| Compound | Space group | Theory | Reflectance (450 nm) [%] | Reflectance (550 nm) [%] | Reflectance (633 nm) [%] | Reflectance (650 nm) [%] |
|---|---|---|---|---|---|---|
| intermetallic V4CoIr4 | I4/mmm | DFT-r2SCAN | 65 | 66 | 63 | 63 |
| intermetallic La12Ru6Bi | Im-3 | DFT-r2SCAN | 55 | 54 | 57 | 58 |
| intermetallic Sr2Pt3AuAl4 | P-4m2 | DFT-r2SCAN | 64 | 68 | 72 | 72 |
| CaPdGaGe2 | I4mm | DFT-r2SCAN | 49 | 52 | 70 | 73 |
| Ta3NbC4 | Cmmm | DFT-r2SCAN | 30 | 54 | 65 | 66 |
| intermetallic FeNi4 | Immm | DFT-r2SCAN | 66 | 65 | 66 | 66 |
| lanthanum nickel aluminum silicide La2Ni6AlSi | C2/m | DFT-r2SCAN | 50 | 58 | 64 | 65 |
| intermetallic Au6Zn7 | R-3m | DFT-r2SCAN | 72 | 72 | 74 | 74 |